Al2B2N3As (Pmm2) by PBE+D3(BJ) -> formation energy per atom -0.35 eV per atom
hexagonal K3Bi (P63/mmc) by r2SCAN meta-GGA -> formation energy per atom -0.41 eV per atom [measured: formation enthalpy -226.4 kJ/mol, or -0.5866 eV/atom]
In2TlP3 (P3m1) by SevenNet-l3i5 (machine-learned potential) -> formation energy per atom -0.08 eV per atom
Hf5CN4 (I4/m) by DFT (PBE) -> formation energy per atom -1.62 eV per atom
NbScH2 (Pmmm) by r2SCAN meta-GGA -> formation energy per atom -0.37 eV per atom
MgZn3O4 (Cm) by SevenNet-l3i5+D3(BJ) (machine-learned potential) -> formation energy per atom -1.77 eV per atom
Ga2InYN4 (Cm) by DFT (PBE) -> formation energy per atom -0.27 eV per atom
VCrO2S2 (Cmmm) by DFT (PBE) -> formation energy per atom -1.30 eV per atom
Ge2SbGaSe5 (P3m1) by DFT-LDA (remark: doubtful: it includes the strain energy of another functional's geometry) -> formation energy per atom -0.28 eV per atom
ordered In0.5Ga0.25Al0.25As (P3m1) by PET-OMat-S (machine-learned potential) -> formation energy per atom -0.29 eV per atom
ordered PbSe0.25Te0.75 (R-3m) by DFT (PBEsol) -> formation energy per atom -0.45 eV per atom
Ga4P3 (R-3m) by DFT-LDA -> formation energy per atom -0.10 eV per atom